Calculated properties

Compound & Space group & System & Method & Remark & Result \\
\hline
B19 TiPd & Pmma & +1% uniaxial strain along [001] & WC & - & density of electronic states g(E) within roughly 0.2 eV on either side of the Fermi level 1.151 states/eV per atom; mean Fermi speed 2.969 10⁵ m/s \\
In3 Ti4 V1 & I4/mmm & under uniaxial strain of +3% in the [100] direction, other dimensions fixed & optB86b-vdW & - & density of electronic states g(E) within roughly 0.2 eV on either side of the Fermi level 0.671 states/eV per atom \\
Cs3 In3 P2 & R-3m & - & GGA-PBEsol & - & density of electronic states g(E) within roughly 0.2 eV on either side of the Fermi level 1.104 states/eV per atom \\
Ir1 Ru1 Si3 V1 & Pmm2 & - & r²SCAN & - & density of electronic states g(E) within roughly 0.2 eV on either side of the Fermi level 0.579 states/eV per atom \\
Ca1 O6 P1 Pd1 & P312 & -3.6% equibiaxial strain in (0001), other strain components zero & r²SCAN+rVV10 & doubtful: the average over energy may be far from the value at the Fermi level itself, and can even change the other way & density of electronic states g(E) within roughly 0.2 eV on either side of the Fermi level 0.641 states/eV per atom \\
NiSe2 & P-3m1 & - & LDA & - & density of electronic states g(E) within roughly 0.2 eV on either side of the Fermi level 0.487 states/eV per atom; mean Fermi speed 4.763 10⁵ m/s \\
Ge1 Rh4 Sc2 Zn1 & R-3m & - & r²SCAN+rVV10 & - & density of electronic states g(E) within roughly 0.2 eV on either side of the Fermi level 0.134 states/eV per atom \\
In1 Sb2 Zn2 & I4/mmm & +2.4% (110) biaxial strain & r²SCAN+SOC & - & density of electronic states g(E) within roughly 0.2 eV on either side of the Fermi level 0.307 states/eV per atom; elastic strain energy 2.133 meV/atom; average in-plane stress (tensile positive) 0.664 GPa \\
PdNi2CoIn2 & Cmmm & - & MS0 & - & density of electronic states g(E) within roughly 0.2 eV on either side of the Fermi level 0.576 states/eV per atom; DOS spin polarization near E$_F$ -18.49 %; largest atomic spin magnetic moment 2.404 Bohr magnetons \\
Ca1 La1 Zn1 & I4mm & +1.6% uniaxial deformation along [100] & TM & - & density of electronic states g(E) within roughly 0.2 eV on either side of the Fermi level 0.965 states/eV per atom; mean Fermi speed 2.507 10⁵ m/s \\
Ge2 In2 La2 O1 & I4/mmm & in the La$_2$Y$_2$Ge$_2$O lattice & mBEEF & - & density of electronic states g(E) within roughly 0.2 eV on either side of the Fermi level 0.475 states/eV per atom \\
Mn2Al3Ga3 & P2/m & - & HISS & - & density of electronic states g(E) within roughly 0.2 eV on either side of the Fermi level 0.320 states/eV per atom; DOS spin polarization near E$_F$ -18.55 %; largest atomic spin magnetic moment 3.862 Bohr magnetons \\
Se2 Te4 Ti2 Zr1 & P3m1 & +1.6% (0001) biaxial strain & MS-B86bl & - & density of electronic states g(E) within roughly 0.2 eV on either side of the Fermi level 0.541 states/eV per atom \\
Cd1 F6 Rh1 & R-3 & - & GGA-PBEsol & - & density of electronic states g(E) within roughly 0.2 eV on either side of the Fermi level 0.843 states/eV per atom; DOS spin polarization near E$_F$ -97.14 %; largest atomic spin magnetic moment 0.524 Bohr magnetons \\
FeRu2Ga & Fm-3m & at 6 GPa & r²SCAN & - & density of electronic states g(E) within roughly 0.2 eV on either side of the Fermi level 0.776 states/eV per atom; mean Fermi speed 3.390 10⁵ m/s; DOS spin polarization near E$_F$ 65.52 %; Hill-averaged shear modulus G$_H$ 125.6 GPa; Young's modulus E in the Hill approximation 325.7 GPa; elastic stiffness constant C$_{11}$ 377.1 GPa \\
CoAuCu3In & P3m1 & - & GGA-PBEsol & - & density of electronic states g(E) within roughly 0.2 eV on either side of the Fermi level 0.817 states/eV per atom; DOS spin polarization near E$_F$ -55.52 %; largest atomic spin magnetic moment 1.347 Bohr magnetons \\
Hf3Al & Pm-3n & on the lattice of Nb3Al & LDA & - & density of electronic states g(E) within roughly 0.2 eV on either side of the Fermi level 0.998 states/eV per atom \\
As4 Ga2 Sr3 & C2/m & - & GGA-PBEsol & - & density of electronic states g(E) within roughly 0.2 eV on either side of the Fermi level 0.104 states/eV per atom \\
As1 S1 Sc3 Se1 & Imm2 & -0.5% (001) biaxial strain & HSE12s & - & density of electronic states g(E) within roughly 0.2 eV on either side of the Fermi level 0.361 states/eV per atom \\
Bi1 In1 & P4/mmm & external pressure of 4 GPa & LDA & - & density of electronic states g(E) within roughly 0.2 eV on either side of the Fermi level 0.560 states/eV per atom \\
Al2 Ga3 Ti3 & Pmmm & - & mBEEF & - & density of electronic states g(E) within roughly 0.2 eV on either side of the Fermi level 0.504 states/eV per atom \\
Al2 In1 & P-3m1 & -2% (0001) biaxial strain & GGA-PBEsol & - & density of electronic states g(E) within roughly 0.2 eV on either side of the Fermi level 0.409 states/eV per atom; mean Fermi speed 12.94 10⁵ m/s; average in-plane stress (tensile positive) -3.148 GPa \\
Co1 Ge1 Mn2 & P4/mmm & +3% equibiaxial strain in (001), other strain components zero & GGA-PBEsol & - & density of electronic states g(E) within roughly 0.2 eV on either side of the Fermi level 0.892 states/eV per atom; mean Fermi speed 2.040 10⁵ m/s; DOS spin polarization near E$_F$ -20.67 %; largest atomic spin magnetic moment 2.334 Bohr magnetons; μ$_{orb}$ of the most magnetic element 0.022 Bohr magnetons; elastic strain energy 26.39 meV/atom \\
rock-salt CdSe & - & - & OFR2 & - & density of electronic states g(E) within roughly 0.2 eV on either side of the Fermi level 0.269 states/eV per atom; mean Fermi speed 3.587 10⁵ m/s \\
RhRuAl & Fmmm & - & GGA-PBEsol & - & density of electronic states g(E) within roughly 0.2 eV on either side of the Fermi level 0.828 states/eV per atom \\
Mo2 Ni1 W1 & R-3m & - & vdW-DF-cx & - & density of electronic states g(E) within roughly 0.2 eV on either side of the Fermi level 0.941 states/eV per atom; mean Fermi speed 4.263 10⁵ m/s \\
B3 N2 P2 Sb1 & P3m1 & - & HSE06 & - & density of electronic states g(E) within roughly 0.2 eV on either side of the Fermi level 0.095 states/eV per atom \\
Ag1 Cr1 Zr2 & P4/mmm & - & HSE06 & - & density of electronic states g(E) within roughly 0.2 eV on either side of the Fermi level 0.629 states/eV per atom; mean Fermi speed 5.391 10⁵ m/s \\
Pd3 Si4 Y2 Zn1 & P-4m2 & -1% (001) biaxial strain & GGA-PBEsol & - & density of electronic states g(E) within roughly 0.2 eV on either side of the Fermi level 0.312 states/eV per atom; average in-plane stress (tensile positive) -0.515 GPa \\
CeFeSi2 & Cmcm & - & r²SCAN & - & density of electronic states g(E) within roughly 0.2 eV on either side of the Fermi level 1.143 states/eV per atom \\
C3 O1 Sn4 & R-3m & - & vdW-DF-C09 & - & density of electronic states g(E) within roughly 0.2 eV on either side of the Fermi level 0.219 states/eV per atom \\
B1 Co1 & Pnma & shear strain of +3% between the [100] and [010] directions & r²SCAN & doubtful: the average over energy may be far from the value at the Fermi level itself, and can even change the other way & density of electronic states g(E) within roughly 0.2 eV on either side of the Fermi level 0.188 states/eV per atom \\